With B2GP-PLYP-D3(BJ)//ωB97X-D3(BJ), we obtain for gaseous MnI(CO)4 (name: tetracarbonyliodomanganese) (remark: not checked against measurements; spin-contaminated; probably a little low, as the bonds to iodine come out too short) an electron affinity at the fixed neutral geometry of 1.66 eV and a vertical photodetachment energy of the anion of 2.32 eV.